DFT results

Within transition-state theory on r2SCAN+rVV10, the reaction Hf(NEtMe)4 → Hf(NEtMe)3* + NEtMe* (Hf(NEtMe)4 = tetrakis(ethylmethylamido)hafnium) on W(110)-(2×1)-O (0.5 ML, threefold hollow sites) (surface cell area 1.13 nm², p = 10 Pa) (remark: this method missed its lab check on sticking probabilities; crowded by its periodic images) is found to have an Arrhenius activation energy of the reaction from the adsorbed state at 250 °C of 0.09 eV, a lg(A/s⁻¹) for the forward reaction of the adsorbed reactant, T = 250 °C of 12.8, a log10 of the first-order rate constant for reaction of the adsorbed species, in s⁻¹, at 250 °C of 12.0, a log10(k_rev/s⁻¹) at 250 °C of 4.5 and a log10 of the one-way (forward) rate per site in s⁻¹ at 250 °C, with no reverse reaction of 4.1.
Within transition-state theory on HSE06-D3(BJ)//r2SCAN+rVV10, the reaction O-H* + Ru(EtCp)2 → O-Ru(EtCp)* + EtCpH (Ru(EtCp)2 = bis(ethylcyclopentadienyl)ruthenium) at a full inhibitor layer of hexamethyldisilazane (bound by SiMe3(NHSiMe3) + H* → SiC3H9* + SiC3H11N; 2.8 per nm²), less one molecule per cell, on amorphous SiO2 with 4.1 OH per nm² (1.45 nm² cell, gas at 10 Pa) (remark: not checked against measurements; one patch of a glass that a learned potential made; the slab has a lower form; with estimated vibrations) is found to have an Arrhenius activation energy of the reaction from the adsorbed state at 250 °C of 2.57 eV, a log10 of the first-order rate constant for reaction of the adsorbed species, in s⁻¹, at 250 °C of -13.7, a log10(k_rev/s⁻¹) at 250 °C of 6.0, an EA (Arrhenius) for volatile product desorption at 250 °C of 0.92 eV, a common logarithm of k_des in s⁻¹ for the volatile product at 250 °C of 8.9 and a base-10 logarithm of the reactive sticking coefficient, 250 °C of -25.1.
The reaction Hf(NMe2)4 → C8H23HfN4* + H* (by C-H scission; Hf(NMe2)4 = tetrakis(dimethylamido)hafnium) at a full inhibitor layer of acetylacetone (enol) (bound by Hacac → C5H7O2* + ½ H2; 3.3 per nm²) on clean molybdenum (110) surface (surface cell area 1.54 nm², p = 10 Pa) was studied in transition-state theory on r2SCAN+rVV10 (remark: not checked against measurements; with estimated vibrations), where its Arrhenius activation energy of the reaction from the adsorbed state at 250 °C equals 2.12 eV, its lg(A/s⁻¹) for the forward reaction of the adsorbed reactant, T = 250 °C equals 9.1, its log10 of the first-order rate constant for reaction of the adsorbed species, in s⁻¹, at 250 °C equals -11.3 and its base-10 logarithm of the reactive sticking coefficient, 250 °C equals -24.2.
Within transition-state theory on optB88-vdW//r2SCAN+rVV10, the reaction Ru(EtCp)2 → C14H17Ru* + H* (by C-H scission; Ru(EtCp)2 = bis(ethylcyclopentadienyl)ruthenium) at a full inhibitor layer of ethanol (bound by EtOH → C2H5O* + ½ H2; 4.7 per nm²), less one molecule per cell, on clean copper (111) surface (surface cell area 1.48 nm², p = 10 Pa) (remark: not checked against measurements; an unconfirmed saddle; the inhibitors move aside, over an unknown barrier; with estimated vibrations) is found to have an Arrhenius activation energy of the reaction from the adsorbed state at 250 °C of 1.42 eV, a log10 of the first-order rate constant for reaction of the adsorbed species, in s⁻¹, at 250 °C of 0.2, a log10(k_rev/s⁻¹) at 250 °C of 4.2 and a base-10 logarithm of the reactive sticking coefficient, 250 °C of -10.1.
Within transition-state theory on r2SCAN+rVV10, the reaction Ge-H* + PCl3 → Ge-Cl* + PHCl2 on Si₀.₅Ge₀.₅(100)-2×1 surface with one hydrogen atom bonded to each end of every dimer (surface cell area 1.22 nm², p = 10 Pa) (remark: this method missed its lab check on sticking probabilities; a lower path may exist; one random arrangement of the alloy) is found to have an Arrhenius activation energy of the reaction from the adsorbed state at 250 °C of 1.17 eV, a lg(A/s⁻¹) for the forward reaction of the adsorbed reactant, T = 250 °C of 12.0, a log10 of the first-order rate constant for reaction of the adsorbed species, in s⁻¹, at 250 °C of 0.7, a log10(k_rev/s⁻¹) at 250 °C of -2.7 and a base-10 logarithm of the reactive sticking coefficient, 250 °C of -13.0.
The reaction [C2H3O2]* + Ru(tmm)(CO)3 → [C2H3O2]Ru(tmm)(CO)2* + CO (Ru(tmm)(CO)3 = tricarbonyl(trimethylenemethane)ruthenium) at a full inhibitor layer of acetic acid (bound by AcOH + OH* → C2H3O2* + H2O; 5.6 per nm²), less one molecule per cell, on Cu2O(100) with 5.6 bridging OH per nm² (a model of copper's native oxide) (1.43 nm² cell, gas at 10 Pa) was studied in transition-state theory on r2SCAN+rVV10 (remark: not checked against measurements; an unconfirmed saddle; with estimated vibrations), where its Arrhenius activation energy of the reaction from the adsorbed state at 250 °C equals 2.02 eV, its lg(A/s⁻¹) for the forward reaction of the adsorbed reactant, T = 250 °C equals 12.4, its log10 of the first-order rate constant for reaction of the adsorbed species, in s⁻¹, at 250 °C equals -7.1, its log10(k_rev/s⁻¹) at 250 °C equals 7.7 and its base-10 logarithm of the reactive sticking coefficient, 250 °C equals -18.9.
Within transition-state theory on optB88-vdW//r2SCAN+rVV10, the reaction Hf(NMe2)4 → C8H23HfN4* + H* (by C-H scission; Hf(NMe2)4 = tetrakis(dimethylamido)hafnium) at a full inhibitor layer of isopropanol (bound by iPrOH → C3H7O* + ½ H2; 3.8 per nm²), less one molecule per cell, on bare Ru(0001) (1.57 nm² cell, gas at 10 Pa) (remark: not checked against measurements; the inhibitors move aside, over an unknown barrier; with estimated vibrations) is found to have an Arrhenius activation energy of the reaction from the adsorbed state at 250 °C of 0.02 eV, a log10 of the first-order rate constant for reaction of the adsorbed species, in s⁻¹, at 250 °C of 13.0 and a base-10 logarithm of the reactive sticking coefficient, 250 °C of -5.3.
Within transition-state theory on optB88-vdW//r2SCAN+rVV10, the reaction O-H* + MoOCl4 → O-MoOCl3* + HCl at a full inhibitor layer of (dimethylamino)trimethylsilane (bound by SiMe3(NMe2) + H* → SiC3H9* + C2H7N; 2.7 per nm²) on amorphous Al₂O₃ film surface with an areal OH density of 7.2/nm² (surface cell area 1.11 nm², p = 10 Pa) (remark: not checked against measurements; one patch of a glass that a learned potential made; the slab has a lower form; with estimated vibrations) is found to have an Arrhenius activation energy of the reaction from the adsorbed state at 400 °C of 1.26 eV, a log10 of the first-order rate constant for reaction of the adsorbed species, in s⁻¹, at 400 °C of 3.0, a log10(k_rev/s⁻¹) at 400 °C of 11.0 and a base-10 logarithm of the reactive sticking coefficient, 400 °C of -7.8.
The reaction N-H* + Ru(EtCp)2 → N-Ru(EtCp)* + EtCpH (Ru(EtCp)2 = bis(ethylcyclopentadienyl)ruthenium) at a full inhibitor layer of acetylacetone (enol) (bound by Hacac + NH2* → C5H7O2* + NH3; 3.4 per nm²), less one molecule per cell, on amorphous Si₃N₄ surface with 4.3 NH₂ nm⁻² and 4.3 NH nm⁻² (surface cell area 1.16 nm², p = 10 Pa) was studied in transition-state theory on rev-vdW-DF2//r2SCAN+rVV10 (remark: not checked against measurements; its edge-sharing tetrahedra may be unusually reactive; one patch of a glass that a learned potential made; the slab has a lower form; with estimated vibrations), where its Arrhenius activation energy of the reaction from the adsorbed state at 250 °C equals 3.24 eV, its log10 of the first-order rate constant for reaction of the adsorbed species, in s⁻¹, at 250 °C equals -18.3, its log10(k_rev/s⁻¹) at 250 °C equals 7.6 and its base-10 logarithm of the reactive sticking coefficient, 250 °C equals -30.3.
The reaction RuO4 → RuO3* + O* at a full inhibitor layer of benzotriazole (bound by benzotriazole → C6H4N3* + ½ H2; 5.0 per nm²), less one molecule per cell, on clean TiN(100) (surface cell area 1.78 nm², p = 10 Pa) was studied in transition-state theory on r2SCAN+rVV10 (remark: not checked against measurements; from a constrained structure, not a true saddle; the adsorbed precursor is ionized, so this holds only at about one per cell; the rate leaves out the wait in a deeper state, so may be far too fast; the top may be a constrained point on the way into the layer; with estimated vibrations), where its Arrhenius activation energy of the reaction from the adsorbed state at 250 °C equals 0.89 eV, its lg(A/s⁻¹) for the forward reaction of the adsorbed reactant, T = 250 °C equals 12.1 and its log10 of the first-order rate constant for reaction of the adsorbed species, in s⁻¹, at 250 °C equals 3.5.
The reaction O-H* + HfCp2Me2 → O-Hf(C5H5)2Me* + CH4 (HfCp2Me2 = bis(cyclopentadienyl)dimethylhafnium) on hydroxylated monoclinic ZrO₂(1̄11) facet bearing 4.5 bridging OH groups per square nanometer (surface cell area 1.33 nm², p = 10 Pa) was studied in transition-state theory on r2SCAN+rVV10 (remark: this method missed its lab check on sticking probabilities; includes a rearrangement of the surface), where its Arrhenius activation energy of the reaction from the adsorbed state at 250 °C equals 0.33 eV, its lg(A/s⁻¹) for the forward reaction of the adsorbed reactant, T = 250 °C equals 12.0 and its log10 of the first-order rate constant for reaction of the adsorbed species, in s⁻¹, at 250 °C equals 8.8.
Within transition-state theory on optB88-vdW//r2SCAN+rVV10, the reaction C2H5O* + H2 → EtOH + H* at a full inhibitor layer of ethanol (bound by EtOH + OH* → C2H5O* + H2O; 4.1 per nm²) on amorphous TiO₂ film surface with an areal OH density of 4.1/nm² (surface cell area 1.46 nm², p = 10 Pa) (remark: r2SCAN+rVV10 missed its lab check on layers' densities and losses; one patch of a glass that a learned potential made) is found to have an Arrhenius activation energy of the reaction from the adsorbed state at 250 °C of 1.46 eV, a log10 of the first-order rate constant for reaction of the adsorbed species, in s⁻¹, at 250 °C of -4.1, a log10(k_rev/s⁻¹) at 250 °C of 12.1 and a base-10 logarithm of the reactive sticking coefficient, 250 °C of -16.6.
Within transition-state theory on optB88-vdW//r2SCAN+rVV10, the reaction O-H* + InMe3 → O-InMe2* + CH4 (InMe3 = trimethylindium) on amorphous HfO₂ film surface with an areal OH density of 6.7/nm² (surface cell area 1.19 nm², p = 10 Pa) (remark: r2SCAN+rVV10 missed its lab check on sticking probabilities; one patch of a glass that a learned potential made) is found to have an Arrhenius activation energy of the reaction from the adsorbed state at 250 °C of 0.32 eV, a log10 of the first-order rate constant for reaction of the adsorbed species, in s⁻¹, at 250 °C of 9.5, a log10(k_rev/s⁻¹) at 250 °C of 0.0 and a base-10 logarithm of the reactive sticking coefficient, 250 °C of 0.0.
Within transition-state theory on HSE06-D3(BJ)//r2SCAN+rVV10, the reaction OH* + Hacac → acac* + H2O (Hacac = acetylacetone (enol)) on wurtzite CoO(0001) with 5.7 bridging OH per nm² (a model of native cobalt oxide) (surface cell area 1.40 nm², p = 10 Pa) (remark: r2SCAN+rVV10 missed its lab check on sticking probabilities) is found to have an Arrhenius activation energy of the reaction from the adsorbed state at 250 °C of 0.12 eV, a log10 of the first-order rate constant for reaction of the adsorbed species, in s⁻¹, at 250 °C of 11.6, a log10(k_rev/s⁻¹) at 250 °C of 4.5 and a base-10 logarithm of the reactive sticking coefficient, 250 °C of -0.4.